Computed values

| Crystal | Symmetry | System | Functional | Remark | Result |
|---|---|---|---|---|---|
| ScAlO3 perovskite | - | - | GW (G0W0@r²SCAN) | - | calculated widest gap near the Fermi level 7.378 eV; calculated gap between filled and empty levels 7.378 eV |
| Mg2Zn3Ga4 | Fmmm | (110) surface, 4.4 Å film | r2SCAN | doubtful: the cells may differ in a second way, such as a distortion that only some of them made, so their differences needn't come from the stated change | distance between the film's outermost nuclei 3.128 Å |
| HfZr3N4(110) surface | P4/mmm, no. 123 | 6.8 Å thick film | HSE06 | - | work function 2.03 eV |
| Mg3BN3 | P63/mmc, no. 194 | Cr substitutional on B (CrB), 1 out of 8 | mBEEF | - | calculated widest gap near the Fermi level 0.498 eV; calculated gap between filled and empty levels 0.498 eV |
| Ti4GeC2Bi(11-20) surface | P-6m2, no. 187 | 4.7 Å thick film | HSE06 | - | work function 3.73 eV |
| ScSbSe2Te | Cm | - | mBEEF | - | hole mass (harmonic mean over directions) 0.286 m_e |
| HoRh2B2C | I4/mmm, no. 139 | - | PBEsol | not the ground state | lattice constant a 3.741 Å; lattice constant c 10.32 Å; density 9.303 g/cm³; mean distance to the nearest neighbour 1.908 Å; shortest distance between two atoms 1.493 Å |
| Mg4AuCu2Ga | C2/m, no. 12 | - | PET-OMat-S (machine-learned potential) | - | volume 16.9 Å³/atom |